DFT results

r²SCAN on r²SCAN+rVV10 geometries predicts that the adsorbed product of the step Ge-H* + ZnEt2 → Ge-ZnEt* + C2H6 on Ge(100)-(2×1) with two H atoms per dimer, one at each end (surface coverage 0.78 nm⁻²) (remark: the product may have lower forms) has an adsorption-induced vacuum level shift ΔE_vac (relative to the surface without adsorbate) of -0.20 eV.

r²SCAN on r²SCAN+rVV10 geometries predicts that the adsorbed product of the step O-H* + Sn(iPr)(NMe2)3 → O-Sn(iPr)(NMe2)2* + HNMe2 on ZnO(0001) (wurtzite, hydroxylated, 5.6 bridging OH/nm²) (surface coverage 0.92 nm⁻²) (remark: the slab has an unscreened polarization field; the product may have lower forms) has an adsorption-induced vacuum level shift ΔE_vac (relative to the surface without adsorbate) of 0.40 eV.

r²SCAN on r²SCAN+rVV10 geometries gives reacted WF6 (split into F5W (on N) and F (on Si)) on a-Si3N4 terminated by F (4.3 nm⁻²) and NH (4.3 nm⁻²) (surface coverage 0.86 nm⁻²) (remark: one small patch, and a learned potential made the glass; the surface is metastable, as it has a lower form; other products may be lower) an adsorption-induced vacuum level shift ΔE_vac (relative to the surface without adsorbate) of 0.90 eV.

r²SCAN on r²SCAN+rVV10 geometries predicts that intact adsorbed Si(OEt)4 on (101) surface of α-cristobalite SiO2 bearing 2.4 trimethylsiloxy and 2.4 OH groups per square nanometer (surface coverage 0.61 nm⁻²) (remark: one of several forms of this termination) has an adsorption-induced vacuum level shift ΔE_vac (relative to the surface without adsorbate) of -0.34 eV.

r²SCAN on r²SCAN+rVV10 geometries predicts that reacted Zr(NMe2)4 (turned into C8H26N4Zr (with H2 from the slab, on O)) on surface-hydroxylated m-HfO2(001) (7.6 OH_br/nm²) (surface coverage 0.95 nm⁻²) (remark: other products may be lower) has an adsorption-induced vacuum level shift ΔE_vac (relative to the surface without adsorbate) of -1.30 eV.

r²SCAN on r²SCAN+rVV10 geometries predicts that reacted Hf(NMe2)4 (split into C8H23HfN4 (on C) and H (on C)) on bare diamond(100), with symmetric dimers (2×1) (coverage 0.99 per nm²) (remark: other products may be lower) has an adsorption-induced vacuum level shift ΔE_vac (relative to the surface without adsorbate) of -1.22 eV.

r²SCAN on r²SCAN+rVV10 geometries gives intact adsorbed HNEtMe on clean α-Al2O3(0001) (surface coverage 0.73 nm⁻²) an adsorption-induced vacuum level shift ΔE_vac (relative to the surface without adsorbate) of -0.70 eV.

r²SCAN on r²SCAN+rVV10 geometries predicts that the adsorbed product of the step Si-H* + Ni(iPr-amd)2 → Si-Ni(iPr-amd)* + HiPr-amd (iPr-amd = N,N'-diisopropylacetamidinato) on Si(100)-(2×1) with two H atoms per dimer, one at each end (surface coverage 0.85 nm⁻²) (remark: the product may have lower forms) has an adsorption-induced vacuum level shift ΔE_vac (relative to the surface without adsorbate) of -1.00 eV.

r²SCAN on r²SCAN+rVV10 geometries predicts that the adsorbed product of the step O-H* + SiH3(NiPr2) → O-SiH3* + HNiPr2 on AlN(10-10) with one OH adsorbed at each top-layer Al site and one H at each top-layer N site (surface coverage 1.08 nm⁻²) (remark: the surface is metastable, as it has a lower form; the product may have lower forms) has an adsorption-induced vacuum level shift ΔE_vac (relative to the surface without adsorbate) of 0.16 eV.